Calculated properties

We ran r²SCAN+D3(BJ) on YSeI (Pmmn) ((001)-plane biaxial strain: -3%) and found that its softest optical mode frequency at q = 0 (negative if unstable) is 40.54 cm-1.